According to GGA-PBEsol, the (10-10) MgLaZn surface (#189) (t_film = 6.4 Å) has a vacuum work function of 2.83 eV.
At the LDA level, the (0 1 0) Ga5Ge surface (#65) (t_film = 6.0 Å) (remark: doubtful) shows a density of electronic states g(E) within roughly 0.2 eV on either side of the Fermi level of 0.577 states/eV per atom.